Simulation summary

[r2SCAN meta-GGA] non-crystalline In-Ga oxide of metal composition In:Ga = 2:1, Ga atom (bonded to 5 O; 3.13 Å from the defect) at interstitial H (charge +1; as a hydroxyl; nearest metals In at 2.4 Å, In at 2.4 Å, In at 3.0 Å, Ga at 3.1 Å and Ga at 3.1 Å) (remark: such values missed their lab check; a learned potential made the glass): nuclear quadrupole coupling constant C_Q of ⁷¹Ga = -17.9 MHz, EFG tensor asymmetry = 0.81
[LAK on r2SCAN geometries] non-crystalline Ga-Zn oxide of metal composition Ga:Zn = 5:1, Ga atom (with a share of the trapped electrons; neighbours O at 1.86, 1.90 and 1.91 Å; nearest metal Ga at 2.61 Å; 3.68 Å from the defect) at interstitial H (charge -1; as a hydroxyl; nearest metals Ga at 2.4 Å, Ga at 2.6 Å, Zn at 2.7 Å, Ga at 3.0 Å and Ga at 3.2 Å) (remark: such values missed their lab check; a learned potential made the glass; metals trap two of the electrons; includes a lasting rearrangement of the glass): nuclear quadrupole coupling constant C_Q of ⁷¹Ga = -25.5 MHz, EFG tensor asymmetry = 0.35
[HSE06 on r2SCAN geometries] non-crystalline Ga-Zn oxide of metal composition Ga:Zn = 1:5, Ga atom (bonded to 4 O at 1.82 to 1.85 Å), pristine, quenched model 3 (remark: such values missed their lab check; a learned potential made the glass): nuclear quadrupole coupling constant C_Q of ⁷¹Ga = -7.9 MHz
[LAK on r2SCAN geometries] non-crystalline In-Ga oxide of metal composition In:Ga = 1:1, Ga atom (with a share of the trapped electrons; neighbours O at 1.89, 1.92 and 1.94 Å; nearest metal In at 2.60 Å; 1.66 Å from the defect) at an O vacancy with one H 2.1 Å away (charge -1; as H on metal; the missing O was bonded to 3 Ga; the metals nearest to the vacant site are Ga at 1.7 Å, In at 1.7 Å, Ga at 2.7 Å, Ga at 3.3 Å and Ga at 3.4 Å) (remark: such values missed their lab check; a learned potential made the glass; metals trap two of the electrons, and in HSE06 such forms are almost never as stable as charge +1; includes a lasting rearrangement of the glass): nuclear quadrupole coupling constant C_Q of ⁷¹Ga = -27.1 MHz, EFG tensor asymmetry = 0.45